Calculated properties

diamond cubic Si (space group Fd-3m), interstitial Os, charge -1, spin 1/2, about D2d symmetry, nucleus: Si with 4 Si at 2.30 to 2.39 Å and 1 Os at 2.46 Å, 2.46 Å from the atom with the most spin, mean of 4 alike / HSE06 (remark: the isotropic part lacks core polarization) / Si-29 contact hyperfine constant: -12.0 MHz / anisotropic ²⁹Si hyperfine constant b (A∥ = a + 2b): -9.79 MHz